First-principles data

Compound & Symmetry & Case & Functional & Remark & Ionization energy [eV] \\
\hline
CaSn2Te3 & - & (001) film, about 13 Å thick ({110} on the underlying cubic axes), with S for the outermost Te & HLE16 & - & 5.94 \\
MgZrN2 & I41/amd & (101) surface, 16.0 Å film & hybrid DFT (HSE06) & - & 4.76 \\
Mg8SiSn3 & Pm-3m & (111) surface, 7.7 Å film & DFT-PBEsol & - & 3.53 \\
K2SCl4Br2 & I4/m & (101) surface, 22.7 Å film & DFT (r2SCAN) & - & 6.45 \\
ordered Ga0.5Al1.5NP(11-20) & P3m1 & 3.5 Å thick film & DFT (r2SCAN) & - & 6.04 \\
In3Al2AsSb4 & C2 & (100) surface, 9.9 Å film & HISS & - & 5.33 \\
wurtzite MgS(11-20) & P63mc & 14.1 Å thick film & DFT (LDA) & - & 6.72 \\
CdHg4STe4 & Imm2 & (100) surface, 9.0 Å film & TASK & - & 5.29 \\
ScSe2 & C2/m & (001) surface, 20.9 Å film & DFT (r2SCAN) & - & 5.29 \\
YInI6 & - & 2D form & mTASK & - & 7.05 \\
ordered CdS0.5Se0.5(100) & Pmmn & 3.9 Å thick film & hybrid DFT (HSE06) & - & 5.86 \\
CsLi2BiBr6(11-20) & R-3 & 3.5 Å thick film & DFT (r2SCAN) & - & 6.75 \\
Cs2SiH6(11-20) & P-3m1 & 11.5 Å thick film & EV93 & - & 3.57 \\
RhAsTe(010) & Pca21 & 12.3 Å thick film & hybrid DFT (HSE06) & - & 5.21 \\
AgZnVO4 & - & (100) film, about 8 Å thick & DFT (LDA) & - & 7.19 \\
Ba2Zn2PAsO(010) & Cm & 4.0 Å thick film & DFT-PBEsol & - & 3.26 \\
SnPt3S4Se4 & Cm & sheet, 1 layer & TASK & doubtful & 6.18 \\
ordered AlAs0.25Sb0.75(11-20) & P3m1 & 4.3 Å thick film & HSEsol & - & 5.85 \\
Mg2Zn2Se3Te & Cm & (010) surface, 10.4 Å film & DFT (LDA) & - & 5.95 \\
TiVO4(010) & Imm2 & 9.4 Å thick film & hybrid DFT (HSE06) & - & 5.68 \\
stannite-type Cu2CdSiTe4(100) & - & 9.1 Å thick film & hybrid DFT (HSE06) & doubtful: the cells may differ in a second way, such as a distortion that only some of them made, so their differences needn't come from the stated change & 5.55 \\
InGa3Al2N6(10-10) & P31m & 14.5 Å thick film & DFT (LDA) & - & 6.23 \\
Cd3HgTe4 & P3m1 & (11-20) surface, 4.6 Å film & hybrid DFT (HSE06) & - & 5.93 \\
ordered Sn0.5Si2Ge1.5C(100) & Imm2 & 7.0 Å thick film & hybrid DFT (HSE06) & - & 5.06 \\